Calculated properties

* buckled-dimer p(2×2) phase of the clean (100) face of silicon, reaction Si2H6 → SiH2(SiH3)* + H*, 1.18 nm² supercell, gas pressure 10 Pa: transition-state theory on r²SCAN+rVV10 (remark: this method missed its lab check on sticking probabilities; a lower path may exist) Arrhenius activation energy at 250 °C, relative to the adsorbed state 0.07 eV, log₁₀ of the Arrhenius prefactor for the surface reaction starting from the adsorbed state, in s⁻¹, at 250 °C 11.3, log10 of the rate constant from the adsorbed state in s⁻¹ at 250 °C 10.7, log10 of the backward rate constant (s⁻¹) at 250 °C -3.9, log10 of the forward turnover frequency in s⁻¹ at 250 °C, neglecting the reverse reaction 4.2